DFT results

Within r2SCAN on HSE06 geometries, a defect pair of a native O interstitial and a native O interstitial (O_i–O_i) in cubic In2O3 (+1 charge state, S = 1/2, symmetry close to C1) is found to have a net spin on all the In atoms of 0.00 electrons and a net spin on all the O atoms of 1.00 electrons.